Computed values

- amorphous InGaZnO4 of low density (5.24 g/cm³), In atom (neighbours O at 2.08, 2.09, 2.12 and 2.23 Å; H at 1.84 Å; nearest metal Zn at 2.92 Å; 1.84 Å from the defect) at interstitial H (charge -1; as H on metal; nearest metals In at 1.8 Å, In at 1.9 Å, Zn at 2.8 Å, Zn at 3.0 Å and Zn at 3.3 Å): HSE06 ΔSCF on r2SCAN geometries (remark: not checked against measurements; a learned potential made the glass; usually not the lowest form at this charge; includes a lasting rearrangement of the glass; without the cell's charged background, about 0.2 eV higher per unit of positive charge) core-level In 3d binding-energy shift (relative to its element's mean in the defect-free film) -0.59 eV